First-principles data

Q: What does r²SCAN give for PtAu3 (I4/mmm, No. 139)?
A: The n(Pt 5d) per atom summed over filled states is 9.2, the occupied Pt 5d band center relative to the Fermi level is -2.30 eV, the n(Au 5d) per atom summed over filled states is 9.7 and the occupied Au 5d band center relative to the Fermi level is -4.15 eV.

Q: What does r²SCAN give for Y3Cu8Al3 (Immm, No. 71)?
A: The n(Y 4d) per atom summed over filled states is 2.2, the occupied Y 4d band center relative to the Fermi level is -2.41 eV, the n(Cu 3d) per atom summed over filled states is 9.7, the occupied Cu 3d band center relative to the Fermi level is -3.25 eV, the n(Al 3p) per atom summed over filled states is 2.6 and the occupied Al 3p band center relative to the Fermi level is -3.27 eV.

Task: estimate the r2SCAN+rVV10 result for In4Se3S (Pmn21, No. 31).
Answer: n(In 5s) per atom summed over filled states 1.4, In 5s-band center vs. VBM (occupied states) -4.11 eV, n(In 5p) per atom summed over filled states 1.3, n(Se 4p) per atom summed over filled states 4.5, Se 4p-band center vs. VBM (occupied states) -2.66 eV and n(S 3p) per atom summed over filled states 4.7

Task: estimate the r2SCAN+rVV10 result for Tl4U3PuSe8 (R-3m, No. 166).
Answer: n(Tl 6s) per atom summed over filled states 1.9, occupied Tl 6s band center relative to the Fermi level -5.77 eV, n(Tl 6p) per atom summed over filled states 0.9, n(U 6d) per atom summed over filled states 2.0, n(U 5f) per atom summed over filled states 3.1 and occupied U 5f band center relative to the Fermi level -0.63 eV

Q: What does r²SCAN give for SrAg2F8 (I422, No. 97)?
A: The n(Ag 4d) per atom summed over filled states is 8.9, the Ag 4d-band center vs. VBM (occupied states) is -2.94 eV, the n(F 2p) per atom summed over filled states is 5.6 and the F 2p-band center vs. VBM (occupied states) is -2.01 eV.

Task: estimate the r²SCAN result for K3NaBe2F8 (P-3m1).
Answer: n(K 3p) per atom summed over filled states 6.0, K 3p-band center vs. VBM (occupied states) -9.49 eV, n(F 2p) per atom summed over filled states 5.7 and F 2p-band center vs. VBM (occupied states) -1.34 eV

Q: What does r²SCAN give for Y2Co2In3 (C2/m, No. 12)?
A: The n(In 5p) per atom summed over filled states is 2.4 and the occupied In 5p band center relative to the Fermi level is -2.86 eV.

Q: What does r²SCAN give for ThCu5Sn (Pnma)?
A: The n(Sn 5s) per atom summed over filled states is 1.4, the occupied Sn 5s band center relative to the Fermi level is -8.14 eV, the n(Sn 5p) per atom summed over filled states is 3.2 and the occupied Sn 5p band center relative to the Fermi level is -3.39 eV.